Within LC-ωPBE-D3(BJ)/SMD//B3LYP-D4 with no outer waters and a literature proton hydration energy, [BiCl2(H2O)6]⁺(aq) ⇌ [BiCl2(OH)(H2O)2](aq) + 3 H2O + H⁺(aq) (remark: the same calculation in ωB97M-V/SMD missed its lab check; the method's mean absolute error on like measurements is 4.1 log units) is found to have an acid ionization constant (pK_a) at 25 °C of -2.5. Within ωB97M-V/SMD//B3LYP-D4 with 12 explicit outer waters plus a DLPNO-CCSD(T) correction found without them, the formation of [MoO3Cl]⁻ from [MoO2Cl(OH)(H2O)2] in aqueous solution with release of 2 H2O and one H⁺ (remark: the same calculation in ωB97M-V/SMD missed its lab check; the method's mean absolute error on like measurements is 1.9 log units) is found to have an acid ionization constant (pK_a) at 25 °C of 5.3. Within DLPNO-CCSD(T)/CBS//B3LYP-D4 plus ωB97M-V/SMD solvation with no outer waters and a literature proton hydration energy, the dissociation of [Zn(C2H3O2)(H2O)5]⁺ into [Zn(C2H3O2)(OH)(H2O)3], H2O and H⁺ in water (ligand, in any protonation state: acetate) (remark: the same calculation in ωB97M-V/SMD missed its lab check; the method's mean absolute error on like measurements is 4.4 log units) is found to have an acid ionization constant (pK_a) at 25 °C of 8.4. Within r²SCAN-D4/SMD//B3LYP-D4 with no outer waters and a literature proton hydration energy, the dissociation of [In(C3H3O4)(H2O)5]²⁺ into [In(C3H2O4)(H2O)4]⁺, H2O and H⁺ in water (ligand, in any protonation state: malonate) (remark: the same calculation in ωB97M-V/SMD missed its lab check; the method's mean absolute error on like measurements is 4.0 log units) is found to have an acid ionization constant (pK_a) at 25 °C of -0.5.